DFT results

[PBEsol on r²SCAN geometries] Bi substituting for Ta in amorphous Ru37Ta37N26, averaged over sites (remark: not checked against measurements; a learned potential made the glass; some hops differ from the host atom's; only 2 sites gave a value; sites were chosen for an easy hop of the host's atom): vacancy binding energy, Eb, with a neighbouring Ta vacancy (positive if attractive) = 0.41 eV, activation energy of the vacancy hop relative to that of Ta itself (difference in barriers minus vacancy binding) = -1.07 eV
[DFT (r2SCAN)] Ag substituting for Ta in amorphous Ta4N5, averaged over sites (remark: not checked against measurements; a learned potential made the glass; some hops differ from the host atom's; only 2 sites gave a value; sites were chosen for an easy hop of the host's atom): vacancy binding energy, Eb, with a neighbouring Ta vacancy (positive if attractive) = -0.60 eV
[PBEsol on r²SCAN geometries] Be substituting for Ta in amorphous TaC, averaged over sites (remark: not checked against measurements; a learned potential made the glass; some hops don't start from their lowest state; some hops differ from the host atom's; only 1 site gave a value; sites were chosen for an easy hop of the host's atom): vacancy binding energy, Eb, with a neighbouring Ta vacancy (positive if attractive) = -1.00 eV, activation energy of the vacancy hop relative to that of Ta itself (difference in barriers minus vacancy binding) = -0.36 eV
[RPBE on r²SCAN geometries] Ga substituting for Ta in amorphous Ta50Si20N30, averaged over sites (remark: not checked against measurements; a learned potential made the glass; sites were chosen for an easy hop of the host's atom): vacancy binding energy, Eb, with a neighbouring Ta vacancy (positive if attractive) = 0.16 eV
[PBEsol on r²SCAN geometries] Bi on Ta's site in amorphous Ta50N32O18, mean over sites (remark: not checked against measurements; a learned potential made the glass; some hops differ from the host atom's; only 2 sites gave a value; sites were chosen for an easy hop of the host's atom): vacancy binding energy, Eb, with a neighbouring Ta vacancy (positive if attractive) = 0.12 eV
[PBEsol on r²SCAN geometries] Cu substituting for Ta in amorphous Ta50Si20N30, averaged over sites (remark: not checked against measurements; a learned potential made the glass; only 1 site gave a value; sites were chosen for an easy hop of the host's atom): vacancy binding energy, Eb, with a neighbouring Ta vacancy (positive if attractive) = -0.49 eV
[PBEsol on r²SCAN geometries] In substituting for Ta in amorphous Ta75Si25, averaged over sites (remark: not checked against measurements; a learned potential made the glass; only 2 sites gave a value; sites were chosen for an easy hop of the host's atom): vacancy binding energy, Eb, with a neighbouring Ta vacancy (positive if attractive) = 0.30 eV
[RPBE on r²SCAN geometries] Sb substituting for Ta in amorphous Ir45Ta55, averaged over sites (remark: not checked against measurements; a learned potential made the glass; only 2 sites gave a value; sites were chosen for an easy hop of the host's atom): vacancy binding energy, Eb, with a neighbouring Ta vacancy (positive if attractive) = 0.45 eV, vacancy-mediated migration barrier into an adjacent Ta vacancy = 0.08 eV
[DFT (r2SCAN)] Zn substituting for Ta in amorphous Ta40W35Si25, averaged over sites (remark: not checked against measurements; a learned potential made the glass; only 1 site gave a value; sites were chosen for an easy hop of the host's atom): vacancy binding energy, Eb, with a neighbouring Ta vacancy (positive if attractive) = 0.14 eV, vacancy-mediated migration barrier into an adjacent Ta vacancy = 0.12 eV, activation energy of the vacancy hop relative to that of Ta itself (difference in barriers minus vacancy binding) = -0.49 eV
[DFT (r2SCAN)] Pt substituting for Ta in amorphous Ni50Ta50, averaged over sites (remark: not checked against measurements; a learned potential made the glass; only 2 sites gave a value; sites were chosen for an easy hop of the host's atom): vacancy binding energy, Eb, with a neighbouring Ta vacancy (positive if attractive) = -0.26 eV, vacancy-mediated migration barrier into an adjacent Ta vacancy = 0.66 eV
[DFT (r2SCAN)] Re substituting for Ta in amorphous Ni50Ta50, averaged over sites (remark: not checked against measurements; a learned potential made the glass; only 2 sites gave a value; sites were chosen for an easy hop of the host's atom): vacancy binding energy, Eb, with a neighbouring Ta vacancy (positive if attractive) = -0.57 eV, vacancy-mediated migration barrier into an adjacent Ta vacancy = 0.85 eV
[PBEsol on r²SCAN geometries] Na substituting for Ta in amorphous Ta39Al14N47, averaged over sites (remark: not checked against measurements; a learned potential made the glass; only 2 sites gave a value; sites were chosen for an easy hop of the host's atom): vacancy binding energy, Eb, with a neighbouring Ta vacancy (positive if attractive) = -0.60 eV, vacancy-mediated migration barrier into an adjacent Ta vacancy = 0.47 eV, activation energy of the vacancy hop relative to that of Ta itself (difference in barriers minus vacancy binding) = -0.65 eV